DFT results

TaWMoSe6 (tantalum tungsten molybdenum selenide) (No. 8), 2D slab, 2-layer-thick film
functional: r2SCAN+D3(BJ)
density of states within about 0.2 eV of the Fermi energy: 0.404 states/eV per atom

Mg2Zn3O5 (C2)
functional: r2SCAN+D3(BJ)-ATM
calculated energy band gap: 2.25 eV
measured: Zn0.6Mg0.4O (alloy, wurtzite, P63mc): optical gap 4.35 eV (film, 298 K, approximate, excitonic absorption edge, barrier layers, optical transmittance)

intermetallic V6Fe7 (No. 166)
functional: SOGGA
remark: doubtful
net magnetic moment μ: 0.54 μB per atom

CrB-type YGe(1 0 0) slab, 10.6 Å slab
functional: PBEsol
density of states within about 0.2 eV of the Fermi energy: 0.755 states/eV per atom

Hf2TaSSe5, neutral Se vacancy (site 1 of 5) in a sheet, 27-atom cell
functional: optB88-vdW
remark: doubtful
density of states within about 0.4 eV of the Fermi energy: 0.382 states/eV per atom

BaCaIr2N2 (barium calcium iridium nitride) (No. 115), point defect Na_Ca, 1/4 substitution
functional: r2SCAN
remark: doubtful
density of states within about 0.4 eV of the Fermi energy: 0.348 states/eV per atom

Cd3HgZnS5 (cadmium mercury zinc sulfide) (No. 160), (11-20) face, 4.1 Å slab
functional: SOGGA
IP: 5.84 eV

LaPtAuSi2 (lanthanum platinum gold silicide) (No. 129)
functional: r2SCAN
calculated energy band gap: 0.00 eV

CsKPdH2 (cesium potassium palladium hydride) (No. 107), (1 1 0) face, 6.0 Å slab
functional: HSE06
calculated energy band gap: 1.99 eV

YCuSnS3 (yttrium copper tin sulfide) (No. 40)
functional: r2SCAN
formation energy: -1.22 eV per atom

intermetallic Ta6WMo (No. 139)
functional: PBEsol
K_0: 227 GPa

Bi2STeI2, neutral Bi vacancy (next to 3 I, 2 S and 1 Te) in a sheet, 36-atom cell
functional: HISS
remark: doubtful
CBM depth below vacuum: 5.04 eV

CaSbO4 (P-1), Cl substituting for O (site 2 of 4), 1 in 16
functional: PBEsol+D3
total magnetization of the cell: 1 μ_B
highest spin moment of any atom: 0.280 μ_B

MgTi2Ir2Co2Al (P-4m2), Zn substituting for Al, 1 in 4
functional: r2SCAN
substitution energy E_sub: 1.48 eV

intermetallic PtAuCuIn (No. 119)
functional: r2SCAN
volume per atom: 16.1 Å³ per atom

ScPt5Zn4 (P4/mmm), (101) surface, 11.4 Å film
functional: PBEsol
vacuum work function: 4.59 eV

MoSi2-type AlAu2(1 0 0) slab (No. 139), 10.0 Å slab
functional: HISS
calculated energy band gap: 0.00 eV
measured: bulk AlAu2 (phase not stated): band gap 0 eV (metallic, no gap)

Ba2UNiO6 (Fm-3m)
functional: r2SCAN
K_0: 126 GPa

MgZnTe2, (110) film, about 11 Å thick
functional: HSE06
calculated energy band gap: 2.85 eV

intermetallic TiFe2Al5(1 0 0) slab (No. 139), 9.8 Å slab
functional: PBEsol
vacuum work function: 4.56 eV

intermetallic NiBi2(0 0 1) slab (No. 205), 9.7 Å slab
functional: rev-vdW-DF2
calculated energy band gap: 0.00 eV

intermetallic Y2PdGa (No. 123), point defect Ge_Ga, 1/8 substitution
functional: PBEsol
substitution energy E_sub: -0.29 eV

intermetallic LaPd4Zn8 (No. 8)
functional: r2SCAN
a-axis lattice constant: 10.35 Å
lattice constant b: 8.780 Å
cell length c: 10.32 Å

MgZnO2 (magnesium zinc oxide) (No. 6), point defect N_O (site 2 of 6), 1/16 substitution
functional: LDA
remark: doubtful
calculated largest gap near E_F: 1.281 eV
measured: Mg0.5Zn0.5O (alloy): band gap 4.5 eV (film, metastable solid solution)

K2BF6(0 1 0) slab (No. 8), 10.4 Å slab
functional: HSE06
remark: doubtful: the gap is so narrow that the bands may be crossed or inverted
calculated energy band gap: 0.09 eV

SnAg2SiTe4 (No. 42), neutral point defect Ag_i, 32-atom cell, μ_i = μ_i(pure element)
functional: PBEsol+D3
remark: doubtful: it includes the strain energy of another functional's geometry
defect formation energy: 0.87 eV

Rb2InBr5 (rubidium indium bromide) (No. 123)
functional: PBEsol
remark: doubtful
m_h* (harmonic average over directions): 1.067 m0

La5GaSe4 (lanthanum gallium selenide) (No. 87)
functional: HISS
density of states within about 0.2 eV of the Fermi energy: 0.324 states/eV per atom

In2NAs (No. 26)
functional: HSE06
calculated energy band gap: 0.00 eV

intermetallic SrMg2Pt(0 0 1) slab (No. 63), 4.1 Å slab
functional: r2SCAN
density of states within about 0.2 eV of the Fermi energy: 0.448 states/eV per atom

InNiSb (indium nickel antimonide) (No. 216), neutral point defect Va_Sb, calculated in a cell of 24 atoms
functional: r2SCAN
density of states within about 0.4 eV of the Fermi energy: 0.388 states/eV per atom

intermetallic CaIrIn4(0 0 1) slab (No. 51), 22.3 Å slab
functional: r2SCAN+SOC
remark: doubtful: it includes the strain energy of another functional's geometry
surface formation energy: 0.93 J m-2